DFT results

Formula; Symmetry; System; Theory; Remark; Result
homogeneous gas-phase protolytic reaction between NbI5 and HCl producing NbClI4 and HI; -; -; PBE0-D3(BJ)//ωB97X-D3(BJ); the same calculation in ωB97M-V missed its lab check on activation energies; 298 K activation enthalpy for the singlet channel measured from the separated-reactant asymptote 9.8 kJ/mol
corundum (aluminum(III) oxide); -; V_O, N↑ − N↓ equivalent to 1 μB at q = -1 and 0 μB at q = -2; HISS; "one charge is never the lowest (negative U); such barriers missed their lab check, and real ones can be far lower"; "classical electron trapping barrier from configuration-coordinate potential energy curves, defect charge -1 before capture 0.09 eV; ΔE_b for e⁻ capture (Marcus), initial charge state -1 0.09 eV"
isolated neutral Cu–Cu diatomic system; -; lowest-energy state found, with respect to the isolated atoms; scalar-relativistic PBE0; not checked against measurements; "potential energy of interaction with the atoms 1.2 Å apart 33.14 eV; potential energy of interaction with the atoms 1.3 Å apart 19.94 eV; potential energy of interaction with the atoms 1.4 Å apart 11.56 eV; potential energy of interaction with the atoms 1.5 Å apart 6.307 eV; potential energy of interaction with the atoms 1.6 Å apart 2.999 eV; potential energy of interaction with the atoms 1.8 Å apart -0.367 eV"
dissociative electron ionisation of an isolated MoO2(OH)2 molecule into MoO2(OH)⁺, neutral OH and 2 outgoing electrons; -; -; ωB97M-V//ωB97X-D3(BJ); not checked against measurements; thermochemical threshold E_th(0 K) 13.58 eV
monoclinic HfO2; P21/c; Sn on Hf's site next to interstitial N, charge +2, C1 symmetry; PBEsol at r2SCAN's lattice; -; ⟨d(N–O)⟩ over 2 O neighbors of the defect N 1.365 Å
InGaZnO4 (amorphous, quench rate = 270 K/ps); -; Ga atom (bonded to 4 O at 1.82 to 1.89 Å) (the 3rd highest in coupling of 3 such), quenched structure 6, no defects; HSE06 on r2SCAN geometries; "such values missed their lab check; a learned potential made the glass"; NQCC C_Q for Ga-71 11.4 MHz
NH3-induced splitting of SiH2(GeH3)-GeH3 (SiGe model cluster) at its Si–Ge bond under aqueous conditions; -; microsolvated by 3 additional H2O, c(etchant) = 1 mol/L, direct path without an adduct; ωB97M-V/SMD//B3LYP-D4; "this method missed its lab check; ωB97M-V's barriers for Ge and SiGe are far above those from measured etch rates"; "in vacuo electronic energy contribution to the free energy of activation at 25 °C 90.4 kJ/mol; ΔΔG‡_solv (continuum model, 25 °C) -7.0 kJ/mol; zero-point correction to the Gibbs free energy barrier at 25 °C -9.6 kJ/mol; ΔH_therm contribution to ΔG‡(25 °C) 0.8 kJ/mol; entropic barrier −TΔS‡ at 25 °C 50.3 kJ/mol"
reaction Ru(Me-amd)(CO)2* → Ru(CO)2* + Me-amd* on Al-terminated RuAl(100); -; Me-amd: N,N'-dimethylacetamidinate; RPBE//rev-vdW-DF2; "no saddle, as the path falls straight to the products; the top lies below the separated reactants or products"; barrier along the proposed path, relative to the adsorbed reactant -0.50 eV
GeSi3; P-4m2; vanadium-on-Si substitution, ordered alloy, 2g site coordinated by 2 Si and 2 Ge, mean distance 2.38 Å; DFT-HSE06; this method missed its lab check; "highest stable defect charge state 0.00 e; minimum stable charge state -1 e"
dititanium nitride; P4_2/mnm; Cu_N; DFT-r2SCAN; not checked against measurements; solution energy of Cu relative to bulk Cu and N2 7.23 eV
loss of H⁺ from the neutral complex [Ni(C2O4)(H2O)4] to give [Ni(C2O4)(OH)(H2O)3]⁻ in water; -; ligand, in any protonation state: oxalate; PBE0-D3(BJ)/SMD//B3LYP-D4 with 12 explicit outer waters; "the same calculation in ωB97M-V/SMD missed its lab check; the method's mean absolute error on like measurements is 2.2 log units"; pK_a at 25 °C 7.4
β-phase Si3N4(0001) with 6.0 OH and 6.0 NH per square nanometre and WF6 adsorbed on it; -; molecularly adsorbed at 0.67 per nm²; RPBE-D3//r2SCAN+rVV10; "not checked against measurements; the surface is metastable, as it has a lower form; a bond of the surface opens"; energy of adsorption, negative when adsorption is favorable -0.15 eV
H–Si(100)(2×1) with one Si–H bond per dimer atom; -; "band of the Ru-C stretch of CH bonded to two C and Ru (the higher in wavenumber of 2 such; one mode per cell) at the reacting site after the step Si-H* + RuCp2 → Si-Ru(C5H5)* + CpH, A_cell = 1.2 nm²"; rev-vdW-DF2; the product may have lower forms; mean bond distance of the stretching bonds 2.171 Å
Pca2₁ HfO2 with 3.12% Sr on cation sites, compensated by vacancies on 1.56% of O sites; -; (111) film, 0% biaxial strain, Hf31SrO63 SQS cell, homogeneous polarization switching with polar and spacer layers interchanged; DFT-PBEsol; "not checked against measurements; another path to the same state is lower"; polarisation switching barrier 84.0 meV per formula unit
CH2CCHCCH adsorbed on Al/Ir-terminated IrAl(110); -; -; RPBE//rev-vdW-DF2; the same calculation in rev-vdW-DF2 missed its lab check; "E_ad (negative = bound) -2.23 eV; formation energy ΔE_f with respect to gaseous CH4 and H2 7.42 eV"
elementary step cyclo[C(C)CHCHC(CC)CHCH]* + O* -> cyclo[C(C)CCHC(CC)CHCH]* + OH* on the Ru(0001) surface; -; -; optB88-vdW//rev-vdW-DF2; "the same calculation in rev-vdW-DF2 missed its lab check; the barrier may be too low, as DFT didn't follow the whole path"; energy barrier measured from the isolated adsorbed reactants 1.98 eV
formation of MoN* and HI* from Mo(HI)N* on the Mo/N-terminated (001) facet of β-phase Mo2N; -; -; rev-vdW-DF2; -; "transition-state Mo–I bond length for the bond being broken 3.29 Å; imaginary frequency of the transition state (magnitude, rigid slab) 48 cm^-1; Bader charge on the adsorbate in the transition state (net) -0.65 e; zero-point vibrational energy correction to the forward reaction barrier -0.03 eV"
tungsten monocarbide; P-6m2; Ag_W, chemical potentials bounded by the elemental phases or spontaneous vacancy formation, competing compounds not considered; DFT-r2SCAN; not checked against measurements; "heat of solution of bulk silver at the W-rich limit 5.84 eV; heat of solution of bulk silver at the C-rich limit 5.38 eV"
amorphous indium gallium zinc oxide with an atomic ratio of In:Ga:Zn = 3:2:1; -; "In atom (bonded to 6 O; 3.82 Å from the defect) at interstitial H (charge -1; as H on metal; nearest metals In at 1.9 Å, In at 2.0 Å, Ga at 2.8 Å, Ga at 3.0 Å and In at 3.5 Å)"; HSE06 on r2SCAN geometries; "such values missed their lab check, which had only other elements; a learned potential made the glass; the structure isn't a minimum in HSE06; usually not the lowest form at this charge"; indium-115 quadrupolar coupling C_Q -177 MHz
amorphous indium gallium zinc oxide with an atomic ratio of In:Ga:Zn = 1:3:6; -; "H atom (neighbours Zn at 1.63 Å (which has 4 O), Zn at 1.71 Å (4 O); nearest O at 2.42 and 2.54 Å) at interstitial H (charge -1; as H on metal; nearest metals Zn at 1.6 Å, Zn at 1.7 Å, Ga at 2.3 Å, Zn at 2.8 Å and In at 3.1 Å)"; LAK on r2SCAN geometries; "such values missed their lab check, which had only other elements; a learned potential made the glass; usually not the lowest form at this charge"; "²H quadrupolar coupling constant (C_Q) 0.072 MHz; asymmetry parameter of the nuclear quadrupole interaction 0.14"
polar orthorhombic (Pca21) ZrO2 with Ge on 3.12% of the cation sites; -; stress-free, one quasi-random Zr31GeO64 cell, uniform polarization reversal with oxygen crossing the cation planes, through Pbcm; DFT-r2SCAN; "the same calculation in r2SCAN+rVV10 missed its lab check; real films switch at far lower fields"; "forward-switching intrinsic E_c, from the steepest gradient of the energy–polarization path 15.5 MV/cm; intrinsic E_c from the steepest slope of the path (backward) 15.5 MV/cm"
trimethylsilylated α-cristobalite SiO2(101) (2.4 OSiMe3/nm², 2.4 OH/nm²); -; "C atom (bonded to 3 H and Al; one of 2 alike) of intact adsorbed AlMe2Cl, surface coverage 0.61 nm⁻²"; r2SCAN on r2SCAN+rVV10 geometries; one of several forms of this termination; "ground-state Bader charge of C -0.74 e; C Bader charge (core-hole state, incl. hole charge) -1.39 e; adsorbate's uptake of Bader electrons in response to core ionisation (overstates the charge transfer) 0.09; difference between the highest and lowest initial-state C 1s shifts of like atoms 0.18 eV"
loss of one F atom from adsorbed CF2O to the Cu(111) surface, leaving CFO* and F*; -; -; r2SCAN+rVV10//rev-vdW-DF2; not checked against measurements; ΔE_r (each adsorbed species calculated separately) -0.75 eV
CaPtGe; Pnma; r2SCAN cell and atomic positions, with c > a > b; PBEsol + Boltzmann transport with a constant relaxation time; "the same calculation in r2SCAN missed its lab check on Hall coefficients for a constant mean free path; a component's sign depends on the scattering that is assumed"; "ordinary Hall coefficient R_0 at 295 K in a weak field parallel to a (negative for electron-like carriers) 5.60 ×10⁻¹⁰ m³/C; ordinary low-field Hall coefficient R_H for B ∥ b at 295 K (negative for electrons) -1.35 ×10⁻¹⁰ m³/C; low-field ordinary Hall coefficient R_H at 295 K for B ∥ c -0.122 ×10⁻¹⁰ m³/C; direction-averaged ordinary low-field Hall coefficient R_H at 295 K (negative for electrons) 1.37 ×10⁻¹⁰ m³/C"